Task: estimate the GGA-PBEsol result for the H-doped Σ3 (112)[1-10] symmetric tilt grain boundary of fcc Ir (1.38 solute atoms per nm²) (remark: the same calculation in r2SCAN missed its lab check).
Answer: energy change on moving the solute from its most stable bulk Ir site to the most stable segregation site (negative if bound) -0.63 eV

Task: estimate the optB86b-vdW on r2SCAN geometries result for palladium diffusion via vacancies in MoSi2 (I4/mmm) (on Si's site, paired with a vacancy of Si) (remark: not checked against measurements; an upper bound; activation energies built on it missed their lab check).
Answer: in-plane migration barrier, (001) plane 0.82 eV, upper bound on the migration barrier for three-dimensional diffusion 2.36 eV and energy of the highest solute–vacancy exchange transition state above the lowest-energy solute–vacancy pair 0.29 eV

Q: What does r2SCAN+rVV10//rev-vdW-DF2 give for Ti(CH3)Cl3 adsorbed on Al-terminated Al3Ti(110) precovered with 7.1 CH3 per nm² (1.4 nm² cell) (remark: the same calculation in rev-vdW-DF2 missed its lab check on clean surfaces; an adsorbed state may be short-lived; the layer has a lower arrangement that the search missed; the search may have missed a lower arrangement of the layer; the layer is metastable; it binds differently on the clean surface)?
A: The ΔΔE_ads vs. clean surface (positive = weaker binding) is 1.96 eV.

Task: estimate the PBEsol ΔSCF on r2SCAN+rVV10 geometries result for an O atom (in C7H12HfNO; bonded to H and Hf, and to Ta of the surface) of the adsorbed product of the step O-Hf(C5H5)(NMe2)2* + H2O → O-Hf(C5H5)(NMe2)(OH)* + HNMe2 (earlier: HfCp(NMe2)3 binds at O-H and loses NMe2 as HNMe2) on amorphous Ta2O5 surface at a coverage of 4.7 OH per nm² (coverage 0.79 per nm²) (remark: not checked against measurements; one small patch, and a learned potential made the glass; the surface is metastable, as it has a lower form; the product may have lower forms).
Answer: O 1s core-level shift with respect to O bound to 2 H atoms in gaseous H2O -3.13 eV

Q: What does binary-encounter-Bethe (BEB) theory on Hartree-Fock orbitals with an ωB97M-V threshold give for gaseous In(O2CH)3 (name: tris(formato)indium) (remark: this method missed its lab check)?
A: The peak electron-impact total ionization cross section (TICS) is 16.6 Å².

Q: What does HSE give for the complex formed by a sodium interstitial and gold at a substitutional site in c-Si (charge +1, spin 1/2, about Cs symmetry, nucleus: Na with 9 Si at 2.52 to 2.84 Å and 1 Au at 2.68 Å, part of the defect, 4.47 Å from the atom with the most spin) (remark: the ground state is unsure)?
A: The ²³Na NQCC is -0.32 MHz and the spin density integrated over the atom's Voronoi cell is 0.006 electrons.

Task: estimate the r2SCAN+rVV10 on r2SCAN geometries result for one impact of a neutral 25 eV Kr atom on Cl-covered Si0.5Ge0.5(100)(2×1) (two Cl per dimer, one on each atom) (incident along the normal, on a line that passes 0.53 Å from Cl 2.0 Å above the top and 1.22 Å from Ge at the top, slab at 0 K, at the moment of the greatest force on the projectile) (remark: not checked against measurements; one trajectory, not a mean).
Answer: potential energy change ΔE_pot from the resting slab and far-off projectile 9.13 eV

Q: What does r2SCAN+rVV10 give for a single Au atom adsorbed on monolayer 1T-HfSe2 (remark: this method missed its lab check on metal adatoms; may depend on the cell and k-mesh)?
A: The E_ads (vs. isolated atom, negative = bound) is -1.539 eV.